When Ir₆VSc (P4/mmm) is calculated with PET-OMat-S (machine-learned potential), the cell volume per atom is 14.7 Å³ per atom.
When AlK₂F₆ (P3̄m1) (at p = 15 GPa) is calculated with PET-MAD-S 1.6 (machine-learned potential), the cell volume per atom is 10.9 Å³ per atom.